1. the gas-phase ligand exchange TaH2F3 + AlH3 → TaH3F2 + AlH2F: ωB97M-V//ωB97X-D3(BJ) (remark: not checked against measurements) ΔH_rxn at 298 K -20.0 kJ/mol, ΔG of reaction at 100 °C and 1 bar -25.6 kJ/mol, ΔG of reaction at 200 °C and 1 bar -27.1 kJ/mol, ΔG of reaction at 300 °C and 1 bar -28.7 kJ/mol, ΔG of reaction at 400 °C and 1 bar -30.2 kJ/mol
2. the gas-phase protolysis Al(CH3CH(CH3)O)(CH3)2 + CH3CH2OH → Al(CH3CH(CH3)O)(CH3CH2O)(CH3) + CH4: PW6B95-D3(BJ)//ωB97X-D3(BJ) ΔH_rxn at 298 K -143.6 kJ/mol
3. exchange reaction ZnH(C2H5)(g) + SiH4(g) → ZnH2(g) + SiH3CH2CH3(g): PW6B95-D3(BJ)//ωB97X-D3(BJ) (remark: not checked against measurements) ΔH_rxn at 298 K -19.5 kJ/mol
4. the gas-phase protolysis PtCl2(CO)2 + H2O2 → Pt(OOH)Cl(CO)2 + HCl: r²SCAN-D4//ωB97X-D3(BJ) (remark: the same calculation in ωB97M-V missed its lab check on transition metals' reaction enthalpies) ΔH_rxn at 298 K 46.1 kJ/mol
5. the gas-phase ligand exchange MoO2(acac)2 + Al(CH3)2Cl → MoO2(acac)Cl + Al(acac)(CH3)2, acac: acetylacetonate: ωB97M-V//ωB97X-D3(BJ) (remark: not checked against measurements) ΔH_rxn at 298 K -76.7 kJ/mol, ΔG of reaction at 100 °C and 1 bar -78.9 kJ/mol, ΔG of reaction at 200 °C and 1 bar -79.8 kJ/mol, ΔG of reaction at 300 °C and 1 bar -80.8 kJ/mol, ΔG of reaction at 400 °C and 1 bar -81.8 kJ/mol
6. gas-phase reaction MoCl3F3 + HCl → MoCl4F2 + HF: r²SCAN-D4//ωB97X-D3(BJ) (remark: the same calculation in ωB97M-V missed its lab check on transition metals' reaction enthalpies) ΔH_rxn at 298 K 24.2 kJ/mol
7. the gas-phase abstraction Ir(acac)3 + H → Ir(CH3C(O)CHC(CH2)O)(acac)2 + H2, acac: acetylacetonate: PBE0-D3(BJ)//ωB97X-D3(BJ) (remark: the same calculation in ωB97M-V missed its lab check on transition metals' reaction enthalpies) ΔH_rxn at 298 K -37.7 kJ/mol
8. insertion channel of the gas-phase SiHCl + MoCl5 reaction leading to Mo(SiHCl2)Cl4: ωB97M-V//ωB97X-D3(BJ) (remark: this method missed its lab check on transition metals' reaction enthalpies; an atom bridges the metal and another atom in the product) ΔH_rxn at 298 K -254.6 kJ/mol, ΔG of reaction at 100 °C and 1 bar -190.0 kJ/mol, ΔG of reaction at 200 °C and 1 bar -172.2 kJ/mol, ΔG of reaction at 300 °C and 1 bar -154.6 kJ/mol, ΔG of reaction at 400 °C and 1 bar -137.0 kJ/mol
9. the gas-phase protolysis Ta(CH3)2(OH)Cl2 + H2O → Ta(CH3)(OH)2Cl2 + CH4: PBE0-D3(BJ)//ωB97X-D3(BJ) (remark: the same calculation in ωB97M-V missed its lab check on transition metals' reaction enthalpies) ΔH_rxn at 298 K -142.3 kJ/mol
10. exchange reaction RhF6(g) + BCl3(g) → RhClF5(g) + BCl2F(g): ωB97M-V//ωB97X-D3(BJ) (remark: not checked against measurements) ΔH_rxn at 298 K -114.3 kJ/mol, ΔG of reaction at 100 °C and 1 bar -128.1 kJ/mol, ΔG of reaction at 200 °C and 1 bar -131.5 kJ/mol, ΔG of reaction at 300 °C and 1 bar -134.9 kJ/mol, ΔG of reaction at 400 °C and 1 bar -138.3 kJ/mol
11. the gas-phase protolysis ZrCl4 + CH3SH → Zr(CH3S)Cl3 + HCl: PW6B95-D3(BJ)//ωB97X-D3(BJ) (remark: the same calculation in ωB97M-V missed its lab check on transition metals' reaction enthalpies) ΔH_rxn at 298 K 57.7 kJ/mol
12. gas-phase reaction RhHCl2 + H2 → RhH2Cl + HCl: CCSD(T)//ωB97X-D3(BJ) (remark: the same calculation in ωB97M-V missed its lab check on transition metals' reaction enthalpies; a large T1 diagnostic) ΔH_rxn at 298 K 9.0 kJ/mol
13. gas-phase reaction Sc(NH2)Cl2 + NH3 → Sc(NH2)2Cl + HCl: CCSD(T)//ωB97X-D3(BJ) (remark: the same calculation in ωB97M-V missed its lab check on transition metals' reaction enthalpies) ΔH_rxn at 298 K 106.1 kJ/mol
14. the gas-phase ligand exchange NiCp(NO) + AlH3 → NiH(NO) + AlH2Cp: PW6B95-D3(BJ)//ωB97X-D3(BJ) (remark: not checked against measurements; spin-contaminated) ΔH_rxn at 298 K 120.9 kJ/mol
15. gas-phase reaction IrF6 + CH3SH → Ir(CH3S)F5 + HF: r²SCAN-D4//ωB97X-D3(BJ) (remark: the same calculation in ωB97M-V missed its lab check on transition metals' reaction enthalpies; spin-contaminated; a ground state's spin is unsure; strong spin-orbit coupling is left out) ΔH_rxn at 298 K -80.1 kJ/mol
16. gas-phase reaction Ta(NH2)2I3 + NH3 → Ta(NH2)3I2 + HI: ωB97M-V//ωB97X-D3(BJ) (remark: this method missed its lab check on transition metals' reaction enthalpies) ΔH_rxn at 298 K 29.3 kJ/mol, ΔG of reaction at 100 °C and 1 bar 29.5 kJ/mol, ΔG of reaction at 200 °C and 1 bar 29.0 kJ/mol, ΔG of reaction at 300 °C and 1 bar 28.2 kJ/mol, ΔG of reaction at 400 °C and 1 bar 27.1 kJ/mol
17. the gas-phase abstraction Rh(EtCp)(cod) + CH3 → Rh(cyclo[C(CHCH3)CHCHCHCH])(cod) + CH4, cod: 1,5-cyclooctadiene: PBE0-D3(BJ)//ωB97X-D3(BJ) (remark: the same calculation in ωB97M-V missed its lab check on transition metals' reaction enthalpies) ΔH_rxn at 298 K -73.2 kJ/mol
18. exchange reaction Ga(CH3)3(g) + BBr3(g) → Ga(CH3)2Br(g) + BBr2CH3(g): PW6B95-D3(BJ)//ωB97X-D3(BJ) (remark: not checked against measurements) ΔH_rxn at 298 K -113.0 kJ/mol
19. Ti(CH3)Cl3 + SiHCl3 → Ti(SiCl3)(CH3)Cl2 + HCl (silylation, gas phase): r²SCAN-D4//ωB97X-D3(BJ) (remark: not checked against measurements) ΔH_rxn at 298 K 187.0 kJ/mol
20. gas-phase reaction Si(CH3)3(NH2) + NH3 → Si(CH3)2(NH2)2 + CH4: PW6B95-D3(BJ)//ωB97X-D3(BJ) ΔH_rxn at 298 K -68.4 kJ/mol
21. gas-phase reaction Pt(CH3)2(cod) + SiHCl3 → Pt(SiCl3)(CH3)(cod) + CH4, cod: 1,5-cyclooctadiene: r²SCAN-D4//ωB97X-D3(BJ) (remark: not checked against measurements) ΔH_rxn at 298 K -128.5 kJ/mol
22. Si(CH2)(CH3)3 + CH4 abstraction channel of the gas-phase Si(CH3)4 + CH3 reaction: PW6B95-D3(BJ)//ωB97X-D3(BJ) ΔH_rxn at 298 K -17.3 kJ/mol
23. the gas-phase protolysis Sc(acac)3 + HCl → Sc(acac)2Cl + Hacac, Hacac: acetylacetone (enol), acac: acetylacetonate: PW6B95-D3(BJ)//ωB97X-D3(BJ) (remark: the same calculation in ωB97M-V missed its lab check on transition metals' reaction enthalpies) ΔH_rxn at 298 K 25.4 kJ/mol
24. homogeneous gas reaction in which Ru(CH2CHCH2)2 oxidatively adds CH4 to afford RuH(CH2CHCH2)2(CH3): PBE0-D3(BJ)//ωB97X-D3(BJ) (remark: the same calculation in ωB97M-V missed its lab check on transition metals' reaction enthalpies; a species has a lower, rearranged form) ΔH_rxn at 298 K -5.4 kJ/mol